Simulation summary

formula & space group & method & energy of formation [eV per atom] \\
\hline
ZrAlC$_{2}$ & R$\bar{3}$m & PBE & -0.1 \\
VTaN2 & Imm2 & r²SCAN & -1.3 \\
Al$_{2}$NiCu & Fm$\bar{3}$m & LDA & -0.5 \\
Ti2CSn MAX phase & P63/mmc & PET-MAD-S 1.6 (machine-learned potential) & -0.8 \\